Computed values

Q: What does DFT-r2SCAN give for Mn2FeSn [Imm2]?
A: The average volume per atom is 15.3 A^3/atom.